Calculated properties

Q: What does rev-vdW-DF2 give for Ag₃LaSi (space group Cm) (using the LaAg₃Ga cell parameters)?
A: The mean density of states in a window of roughly ±0.2 eV centred on EF is 0.424 states/eV per atom.

Q: What does SevenNet-0 (machine-learned potential) give for LaHTe₂ (space group P2₁/m) (remark: doubtful: it relaxed to a cell whose proportions differ from the given one's by over 8%)?
A: The softest optical mode frequency at q = 0 (negative if unstable) is -65.85 cm⁻¹.

Q: What does r²SCAN give for CdMg6S7 (space group R3m)?
A: The average volume per atom is 23.1 Å³/atom.

Task: estimate the LDA result for LiBa4B3N6 (space group Im-3m) (remark: without LO-TO splitting).
Answer: highest optical phonon frequency at Γ 1657 cm⁻¹

Task: estimate the r²SCAN result for TiAgCu2 (space group Fm-3m).
Answer: mass density 8.400 g/cc, mean NN distance 2.628 Å, unit-cell edge length a 6.070 Å and average distance from the Ag site to its 12 nearest neighbors 2.764 Å

Task: estimate the r²SCAN+D3(BJ) result for bismuth trifluoride (space group Cmcm).
Answer: calculated electronic band gap 5.48 eV

Task: estimate the HSE result for dihafnium sulfide (space group P6₃/mmc) (-2.4% biaxial strain parallel to (101̄0)) (remark: without LO-TO splitting).
Answer: highest optical phonon frequency at Γ 345 cm⁻¹

Task: estimate the GGA-PBEsol result for Ga₃In₃As₄Sb₂ (space group P3m1).
Answer: average volume per atom 27.4 Å³/atom

Q: What does HSE give for CaLaAuCu (space group P3m1)?
A: The average volume per atom is 27.4 Å³/atom.

Task: estimate the GGA-PBEsol result for Sr2ThCu2S5 (space group C2/m).
Answer: formation enthalpy -1.59 eV per atom

Q: What does vdW-DF-C09 give for CdHgZnSe3 (space group Cc) (remark: doubtful: it includes the strain energy of another functional's geometry)?
A: The formation enthalpy is -0.43 eV per atom.

Q: What does r²SCAN give for Ga₄Sr (space group I4/mmm)?
A: The softest optical mode frequency at q = 0 (negative if unstable) is 37.70 cm⁻¹.

Task: estimate the GGA-PBEsol result for Sr₂BaS₃ (space group P3̄m1).
Answer: average volume per atom 28.2 Å³/atom

Task: estimate the r²SCAN+D4 result for Cd₇S₄Se₃ (space group R3m).
Answer: effective mass of electrons 0.13 m_e

Task: estimate the PET-OMat-S (machine-learned potential) result for In7P2As3Sb2 (space group R3m) (-2.25% uniaxial strain along [1-100], other dimensions held) (remark: without LO-TO splitting).
Answer: highest optical phonon frequency at Γ 298 cm⁻¹

Q: What does WC give for Cd₂Mg₂STe₃ (space group Cm) (at 0.5 gigapascals)?
A: The average volume per atom is 30.5 Å³/atom.

Q: What does WC give for CuAg₇ (space group Fmmm) (remark: without LO-TO splitting)?
A: The highest optical phonon frequency at Γ is 193 cm⁻¹.

Task: estimate the r²SCAN result for MgHfIrAl (space group F-43m).
Answer: hole eff. mass (directional harmonic avg.) 0.615 m_e

Q: What does HSEsol+SOC give for ZrAl3-type InPd₃ (space group I4/mmm)?
A: The calculated electronic band gap is 0.00 eV.

Task: estimate the r²SCAN+rVV10 result for SrCa3Ge2O8 (space group Pm).
Answer: hole eff. mass (directional harmonic avg.) 2.267 m_e

Q: What does r²SCAN give for NiPtHf₂Ge₂ (space group R3m) (using the Ti₂PtNiGe₂ cell parameters)?
A: The softest optical mode frequency at q = 0 (negative if unstable) is 98.56 cm⁻¹.

Q: What does r²SCAN give for SnHg2ZnS4 (space group I-42m)?
A: The softest optical mode frequency at q = 0 (negative if unstable) is 19.73 cm⁻¹.

Q: What does AM05 give for ZnLuLi (space group P6̄2m) (remark: doubtful: it includes the strain energy of another functional's geometry)?
A: The formation enthalpy is -0.12 eV per atom.

Task: estimate the HSE06+BSE result for ZrHfSi₂O₈ (space group I4̄) (+2.4% biaxial strain parallel to (001)).
Answer: lowest direct exciton binding energy 0.930 eV, energy of the lowest optically active exciton 5.088 eV and refractive index at λ = 589 nm from the Bethe–Salpeter equation 2.103